DFT results

vacant Ge site near the boundary between SiO2 and a Ge(001) substrate, 0.8 Å into the Ge from interface 1, at a site bonded to 2 Ge + 2 O; HSE06 (remark: one site in one model; a metastable level; a nearby site is lower; a lower state of another sort isn't counted; includes a wider rearrangement of the stack; the carrier is trapped on other atoms nearby; not converged with the cell's size; this method missed its lab check); vertical charge transition level above the Ge VBM (charge -1 → -2) 0.90 eV; relaxation energy after the vertical transition from charge -1 to -2 0.30 eV; vertical charge transition level above the Ge VBM (charge -2 → -1) 0.24 eV; relaxation energy after the vertical transition from charge -2 to -1 0.36 eV; configuration coordinate displacement ΔQ for the -1/-2 transition 4.5 amu^½ Å
an O vacancy near the interface of GeO2 on Ge(001), 0.9 Å into the amorphous GeO2 from interface 2, at a site bonded to 2 Ge; HSE06 (remark: one site in one model; a metastable level; this method missed its lab check); vertical charge transition level above the Ge VBM (charge -2 → -1) 0.33 eV; relaxation energy after the vertical transition from charge -2 to -1 0.34 eV; configuration coordinate displacement ΔQ for the -1/-2 transition 4.2 amu^½ Å
interstitial hydrogen near the HfO2/Ge(001) heterointerface, 0.1 Å into the Ge from interface 2, the lower (001) face of Ge against HfO2, bonded to 1 O at charge +1, bonded to 1 O at charge -1; HSE06 (remark: one site in one model; a metastable level; includes a wider rearrangement of the stack; the H stays a proton, with its electrons on the stack's own atoms; this method missed its lab check); vertical charge transition level above the Ge VBM (charge 0 → -1) 0.58 eV; relaxation energy after the vertical transition from charge 0 to -1 0.19 eV; configuration coordinate displacement ΔQ for the 0/-1 transition 4.3 amu^½ Å